Computed values

[OFR2] Fe5Pt4Pd (C2/m), Pd(Pt)[0] (next to 8 Fe and 4 Pt), supercell of 30 atoms: DOS within ~0.4 eV of E_F = 0.670 states/eV per atom, spin polarisation of the electronic states near the Fermi level = -40.62 %, total magnetic moment per cell = 49.4 μB, largest single-site spin moment (m_max) = 2.987 μB
[HSE06] Ba2Au3Cu (Fmmm), H(i)[0], supercell of 36 atoms: DOS within ~0.4 eV of E_F = 0.299 states/eV per atom
[TM] HfMoO4 (Cmmm), V(O)[0] (next to 1 Hf and 2 Mo), supercell of 24 atoms: DOS within ~0.4 eV of E_F = 0.324 states/eV per atom, total magnetic moment per cell = 8 μB, largest single-site spin moment (m_max) = 1.689 μB
[PBEsol] Y8PtGe3Te4 (R-3m), La(Y) (next to 3 Ge and 3 Te), substitution level 1/16: DOS within ~0.4 eV of E_F = 0.426 states/eV per atom
[LDA] TiMoSi (Pnma), Pt substituting for Mo, 1 in 8: DOS within ~0.4 eV of E_F = 0.612 states/eV per atom
[HSE06] La2Ag4ZnGa3 (P-4m2): DOS within ~0.4 eV of E_F = 0.530 states/eV per atom
[PBEsol] Y7RuI12 (R-3), Zr(Y) (6-fold site), substitution level 1/14: DOS within ~0.4 eV of E_F = 0.522 states/eV per atom, spin polarisation of the electronic states near the Fermi level = -18.60 %, total magnetic moment per cell = 0.953 μB, largest single-site spin moment (m_max) = 1.162 μB
[HSE06] MoN (P63/mmc), Zr(Mo) (site 1 of 2), substitution level 1/36: DOS within ~0.4 eV of E_F = 0.290 states/eV per atom
[r2SCAN] Sc5Se4 (I4/m), V(Sc)[0] (5-fold site), supercell of 27 atoms: DOS within ~0.4 eV of E_F = 0.795 states/eV per atom
[r2SCAN] Zr6FeSb2 (P31m), Ta(Zr) (14-fold site), substitution level 1/18: DOS within ~0.4 eV of E_F = 0.870 states/eV per atom
[r2SCAN] V8O (P42/mnm): DOS within ~0.4 eV of E_F = 0.877 states/eV per atom, isotropic shear modulus μ (Hill approximation) = 69.68 GPa, polycrystalline Young's modulus (Hill) = 188.2 GPa, elastic stiffness c11 = 310.2 GPa, elastic stiffness c12 = 169.8 GPa, elastic stiffness c13 = 149.8 GPa
[r2SCAN] EuSeS (Cm): DOS within ~0.4 eV of E_F = 1.173 states/eV per atom, spin polarisation of the electronic states near the Fermi level = 88.54 %, largest single-site spin moment (m_max) = 6.202 μB